Calculated properties

## Zr2S3Se in P-3m1
DFT-LDA results
calculated band gap: 0.3 eV

## Ag3AuV2O6 in Pc
DFT (r2SCAN) results
magnetic moment: 0.2 μB/atom